{"compound": "triclinic RhIrBi6", "space_group": "P-1", "method": "r²SCAN+rVV10", "avg. Bader charge (Rh) [e]": -0.54, "avg. Bader charge (Ir) [e]": -0.82, "avg. Bader charge (Bi) [e]": 0.23}
{"compound": "CuAl2O4", "space_group": "I41/amd", "method": "r²SCAN+U", "avg. Bader charge (Cu) [e]": 1.25, "avg. Bader charge (Al) [e]": 2.58, "avg. Bader charge (O) [e]": -1.60}
{"compound": "Na2Mg(H2P2O7)2·4H2O", "space_group": "P21/m", "method": "r²SCAN+rVV10", "avg. Bader charge (Na) [e]": 0.90, "avg. Bader charge (Mg) [e]": 1.78, "avg. Bader charge (H) [e]": 0.64, "avg. Bader charge (P) [e]": 3.87, "avg. Bader charge (O) [e]": -1.49}
{"compound": "orthorhombic ZrVO4", "space_group": "Cmmm", "method": "r²SCAN+U", "avg. Bader charge (Zr) [e]": 2.70, "avg. Bader charge (V) [e]": 2.26, "avg. Bader charge (O) [e]": -1.24}
{"compound": "cubic K2NaCoH6", "space_group": "Fm-3m", "method": "r²SCAN", "avg. Bader charge (K) [e]": 0.78, "avg. Bader charge (Na) [e]": 0.84, "avg. Bader charge (Co) [e]": 0.52, "avg. Bader charge (H) [e]": -0.49}
{"compound": "rhombohedral SrThN2", "space_group": "R-3m", "method": "r²SCAN", "avg. Bader charge (Sr) [e]": 1.44, "avg. Bader charge (Th) [e]": 2.34, "avg. Bader charge (N) [e]": -1.89}
{"compound": "Sr2Au3Al", "space_group": "Fmmm", "method": "r²SCAN", "avg. Bader charge (Sr) [e]": 1.43, "avg. Bader charge (Au) [e]": -1.36, "avg. Bader charge (Al) [e]": 1.21}
{"compound": "BaZnSn", "space_group": "P-6m2", "method": "r²SCAN", "avg. Bader charge (Ba) [e]": 1.27, "avg. Bader charge (Zn) [e]": -0.26, "avg. Bader charge (Sn) [e]": -1.02}
{"compound": "orthorhombic PbTiO3 (lead(II) titanate)", "space_group": "Imma", "method": "r²SCAN", "avg. Bader charge (Pb) [e]": 1.45, "avg. Bader charge (Ti) [e]": 2.35, "avg. Bader charge (O) [e]": -1.26}
{"compound": "tetragonal NiB (nickel monoboride)", "space_group": "I41/amd", "method": "r²SCAN", "avg. Bader charge (Ni) [e]": 0.28, "avg. Bader charge (B) [e]": -0.28}
{"compound": "orthorhombic BaCo2In3", "space_group": "Cmcm", "method": "r²SCAN", "avg. Bader charge (Ba) [e]": 1.16, "avg. Bader charge (Co) [e]": -0.22, "avg. Bader charge (In) [e]": -0.24}
{"compound": "monoclinic MgCl2·2H2O", "space_group": "C2/m", "method": "r²SCAN+rVV10", "avg. Bader charge (Mg) [e]": 1.76, "avg. Bader charge (O) [e]": -1.30, "avg. Bader charge (H) [e]": 0.63, "avg. Bader charge (Cl) [e]": -0.83}